1. SiH2I2 adsorbed on 4H-SiC(0001), with one OH on each top Si atom, coverage 1.02 per nm², intact: HSE06-D3//r2SCAN+rVV10 (remark: not checked against measurements; an idealized termination) adsorption energy (negative if bound) -0.54 eV
2. an As dangling bond (backed by one As, one Ga and one In) near the interface of Al2O3 on As-terminated In0.5Ga0.5As(001), 1.4 Å into the In0.5Ga0.5As from interface 2, the lower As-terminated (001) face of In0.5Ga0.5As against Al2O3, total charge +1, reaction: As-H + H in a bond of the channel → bare As + H2: HISS (remark: one path at one site in one model; the bonds that change differ from those named; an end point may not be fully relaxed; more than one step, with one saddle converged; the reactants have a lower arrangement; not checked against measurements) forward energy barrier 2.03 eV
3. GaAs (F-43m) at a substitutional Bi doping level of 3.4×10²⁰ cm⁻³ (As-site dopant fraction x = 1.56%), periodic array of neutral dopants, at the undoped r2SCAN lattice, no spin-orbit coupling: LAK on r2SCAN geometries (remark: not checked against measurements) energy of the L valley above the CBM (undoped) 0.271 eV, change with doping in the height of the L valley above the conduction band edge -0.001 eV
4. amorphous oxide with a metal composition of In:Ga:Zn = 10:1:1, In atom (neighbours O at 2.08, 2.10, 2.19, 2.19 and 2.20 Å; nearest metal Ga at 3.08 Å; 1.92 Å from the defect) at an O vacancy (charge +2; the missing O was bonded to 3 In; nearest metals In at 1.9 Å, In at 2.2 Å, In at 2.6 Å, In at 3.5 Å and In at 3.7 Å): r2SCAN ΔSCF (remark: not checked against measurements; a learned potential made the glass; the structure isn't a minimum in HSE06; includes a lasting rearrangement of the glass; without the cell's charged background, about 0.2 eV higher per unit of positive charge) In 3d core-level binding energy shift relative to the In average in the defect-free film 0.19 eV
5. romarchite (SnO), Ta_i, in the growth that favours it most, with chemical potentials relative to the elements of -3.77 eV for Ta: r2SCAN+rVV10 with HSE06 band edges (remark: an unsure finite-size correction; a lower state may be missing; not checked against measurements) energy of formation for net charge +2 with the electron chemical potential at the VBM 5.53 eV, energy of formation for net charge +1 with the electron chemical potential at the VBM 5.66 eV, energy of formation for net charge 0 with the electron chemical potential at the VBM 5.88 eV, energy of formation for net charge -1 with the electron chemical potential at the VBM 6.92 eV, formation energy with the Fermi level at midgap 5.80 eV
6. the gas-phase oxidative addition Ru(C6H6) + SiH4 → RuH(C6H6)(SiH3): ωB97X-D3(BJ) Si···H separation in the product after cleavage of this bond 2.27 angstrom, Mayer bond order of the broken Si-H bond in the product 0.14, newly formed Ru–Si bond distance in the product 2.34 angstrom, Mayer bond index for the Ru-Si bond formed in the product 0.93, newly formed Ru–H bond distance in the product 1.60 angstrom, Mayer bond index for the Ru-H bond formed in the product 0.79
7. perovskite-type SrTiO3 with 1 Sr on the Ti sublattice and 1 vacancy on the O sublattice per 8 formula units, lowest arrangement found, stress-free, space group P1: HSE06 on r2SCAN+rVV10 geometries (remark: not checked against measurements) computed energy band gap 3.8 eV
8. the reaction Nb(CO)4* → Nb(CO)3* + CO* on Si-terminated NbSi2(10-12): harmonic transition-state theory on r2SCAN+rVV10//rev-vdW-DF2 (remark: the same calculation in rev-vdW-DF2 missed its lab check on barriers) common logarithm of the rate constant of the back reaction in s⁻¹ per site, at 300 °C and unit coverages 3.6
9. layer of adsorbed F atoms on Mo/Si-terminated tetragonal MoSi2(110), 1.25 nm² cell: r2SCAN+rVV10//rev-vdW-DF2 (remark: not checked against measurements; the surface itself rearranges; at best metastable in rev-vdW-DF2) adsorbate formation energy averaged over the layer, 11.2 nm⁻², with the chemical potential set by F2(g) -3.65 eV, adsorbate formation energy averaged over the layer, 13.6 nm⁻², with the chemical potential set by F2(g) -3.58 eV
10. CsCl-type IrAl(110) under a thin melt-quenched SiO2 layer, layer of 38 atoms per nm², mean of 2 samples, 101 Å² surface cell: PBEsol + SOC + Boltzmann transport (remark: the same calculation in r2SCAN missed its lab check on pure metals; a learned potential made the layer; a wider cell would probably scatter more) 1 - p (0 for a specular surface) 0.421, one surface's contribution to (ρ − ρ_0)d in a thick film, averaged over all current directions 18.27 μΩ cm nm, thickness-normalized surface resistivity contribution, Δρ·t per surface, thick film, [001] current direction 15.71 μΩ cm nm, thickness-normalized surface resistivity contribution, Δρ·t per surface, thick film, [1-10] current direction 20.73 μΩ cm nm
11. free pair of neutral fluorine and rhodium atoms, lowest electronic state found, spin-unrestricted: scalar-relativistic r2SCAN expectation value of S² at a separation of 0.2 Å 2.02, expectation value of S² at a separation of 0.25 Å 2.01, expectation value of S² at a separation of 0.3 Å 2.01, expectation value of S² at a separation of 0.35 Å 2.01, expectation value of S² at a separation of 0.4 Å 2.01, expectation value of S² at a separation of 0.45 Å 2.01
12. antiparallel SnS2-on-ZrS2 bilayer along the AbC AcB → AbC BaC sliding path, sites lettered from the bottom, anions in capitals, strained to a common lattice: r2SCAN+rVV10 (remark: not checked against measurements) a 3.666 angstrom, ZrS2 layer biaxial strain -0.30 %, SnS2 layer biaxial strain 0.29 %, change in the vacuum-to-vacuum electric potential difference, top minus bottom -57.7 mV, 2D ferroelectric polarization (half the magnitude of the out-of-plane dipole change per area on switching) 0.256 pC/m, interlayer binding energy (in AbC AcB stacking) 16.29 meV/Å²
13. diamond cubic Si, Y_i, net spin 0 μB at charge +3 and 1 μB at charge +2: r²SCAN (remark: such values missed their lab check) Franck–Condon energy E_FC in final charge state +3, from the ground-state geometry of initial charge state +2 0.06 eV, mean number of phonons emitted (Huang–Rhys factor) on relaxing in charge state +3 from the charge +2 geometry 2.1, effective harmonic phonon energy of the q = +3 potential energy curve in the +3/+2 configuration coordinate diagram 30 meV, Franck–Condon energy E_FC in final charge state +2, from the ground-state geometry of initial charge state +3 0.06 eV, mean number of phonons emitted (Huang–Rhys factor) on relaxing in charge state +2 from the charge +3 geometry 2.0, effective harmonic phonon energy of the q = +2 potential energy curve in the +3/+2 configuration coordinate diagram 29 meV
14. amorphous SiO2 with 4.1 OH/nm², band of the bend of OH bonded to Si (the higher in wavenumber of 2 such; one mode per cell) at the reacting site before the step O-H* + O-SiH3* → (O)2SiH2* + H2 (earlier: SiH3(NiPr2) binds at O-H and loses NiPr2 as HNiPr2), 1.5 nm² cell: r2SCAN+rVV10 (remark: not checked against measurements; one small patch, and a learned potential made the glass) surface-normal component of the infrared intensity per cell 78 km/mol
15. free pair of neutral zinc and ruthenium atoms, lowest electronic state found, classical scattering by the repulsive part of the potential, by centre-of-mass energy: scalar-relativistic MP2 (remark: not checked against measurements) momentum transfer cross-section σ_mt at a collision energy of 100 eV 4.08 Å², momentum transfer cross-section σ_mt at a collision energy of 300 eV 2.57 Å², momentum transfer cross-section σ_mt at a collision energy of 1000 eV 1.42 Å², momentum transfer cross-section σ_mt at a collision energy of 3000 eV 0.779 Å²
16. a regular Zn-O bond near the interface of amorphous SiO2 on amorphous InGaZnO4, 0.6 Å into the amorphous SiO2 from interface 1, total charge 0, reaction: Zn-O + H2O → Zn-OH + H-O: HISS + transition-state theory with a kT/h prefactor (remark: one path at one site in one model; the bonds that change differ from those named; not checked against measurements) common logarithm of the forward rate coefficient in s⁻¹, with zero-point correction, at 125 °C -12.6, common logarithm of the forward rate coefficient in s⁻¹, with zero-point correction, at 400 °C -1.9, log10 of the ZPE-corrected reverse rate constant in s⁻¹ at 125 °C 9.6, log10 of the ZPE-corrected reverse rate constant in s⁻¹ at 400 °C 11.2
17. gaseous ZnMe(SiCl3), name: methyl(trichlorosilyl)zinc: ωB97M-V//ωB97X-D3(BJ) C 2p AO contribution to the ionized MO (vertical ionization) 32 %, Cl 3p AO contribution to the ionized MO (vertical ionization) 29 %, Si 3p AO contribution to the ionized MO (vertical ionization) 16 %, Si 3s AO contribution to the ionized MO (vertical ionization) 11 %, weight of the vertical-ionisation hole orbital outside the span of the occupied free-atom shells 8 %, RMS radius of the orbital vacated by vertical ionization 2.5 angstrom
18. surface dissociation step CH3C(CH3)NH* + * → CH3C(CH3)N* + H* on N/Ti-terminated TiN(100): harmonic transition-state theory on RPBE//rev-vdW-DF2 log10 k_fwd (s⁻¹) at 200 °C 3.9, log10 k_fwd (s⁻¹) at 300 °C 5.6, log10 k_fwd (s⁻¹) at 400 °C 6.8, common logarithm of the rate constant of the back reaction in s⁻¹ per site, at 300 °C and unit coverages 7.6, log10 of the reactive sticking probability at 300 °C -9.5
19. LaAlO3 perovskite, (001) film at +3% biaxial strain, space group Imma, pseudocubic axes a ≤ b: PBEsol on r2SCAN+rVV10 geometries (remark: this method missed its lab check) electronic contribution to the permittivity along a 4.85, high-frequency dielectric constant along b 4.85, ε_∞ (E ∥ c) 4.69
20. free pair of neutral selenium and rhenium atoms, lowest electronic state found, head-on collision, by centre-of-mass energy: scalar-relativistic Hartree-Fock (remark: not checked against measurements; lacks spin-orbit coupling, which matters here) minimum approach distance at an energy of 1 eV 1.947 angstrom, minimum approach distance at an energy of 3 eV 1.848 angstrom, minimum approach distance at an energy of 10 eV 1.666 angstrom, minimum approach distance at an energy of 30 eV 1.442 angstrom, minimum approach distance at an energy of 100 eV 1.166 angstrom, minimum approach distance at an energy of 300 eV 0.916 angstrom
21. bixbyite In2O3(001) capped with amorphous Al2O3, O atom (bonded to 3 Al at 1.78 to 2.06 Å; 2.2 Å from the defect's centre; 5.4 Å into the amorphous Al2O3 from the interface) at interstitial H (charge +1; 4.2 Å into the amorphous Al2O3 from the interface) in a stack: HSE06 (remark: one small model of the interface; includes a wider rearrangement of the stack) ground-state O partial charge from intrinsic atomic orbitals -0.90 e
22. amorphous TiO2 with 4.1 OH/nm², reaction O-[C4H12NSi]* + Hf(NMe2)4 → O-Hf(NMe2)3* + [C4H12NSi]NMe2* (Hf(NMe2)4 = tetrakis(dimethylamido)hafnium) at a full inhibitor layer of bis(dimethylamino)dimethylsilane (bound by SiMe2(NMe2)2 + H* → SiC4H12N* + C2H7N; 2.0 per nm²), 1.46 nm² cell: optB88-vdW//r2SCAN+rVV10 (remark: not checked against measurements; one patch of a glass that a learned potential made) ΔE, separated reactants → adsorbed products -1.01 eV
23. single Cu adatom on the Ir(111) surface: transition-state theory on RPBE with r2SCAN+rVV10's prefactor (remark: the same calculation in r2SCAN+rVV10 missed its lab check on barriers; only a scale, as the barrier is under 3 kT) single-path hopping rate in the most favorable direction at 250 °C 1.1e+11 s⁻¹, single-path hopping rate in the most favorable direction at 400 °C 2.1e+11 s⁻¹
24. scission of surface-bound CHC(O)CF(O)O into surface-bound CHCO and OCFO on Cu(111): optB88-vdW//rev-vdW-DF2 (remark: the same calculation in rev-vdW-DF2 missed its lab check) E_TS − E_IS, with the adsorbed reactant as initial state 0.50 eV